Computed values

At the HSE06 level, Os<sub>Al</sub> in aluminum nitride (AlN) (charge state +3, S = 1, approximately C_3v symmetry) shows a total spin population on the Al atoms of 0.14 electrons, a total spin population on the N atoms of 0.69 electrons and a total spin population on the Os atoms of 1.16 electrons.
According to PBEsol on HSE06 geometries, Ni on Al's site in α-Al2O3 (space group R-3c) (charge -1, spin 1, about C3 symmetry) has a total spin population on the Al atoms of 0.01 electrons, a total spin population on the Ni atoms of 1.55 electrons and a total spin population on the O atoms of 0.44 electrons.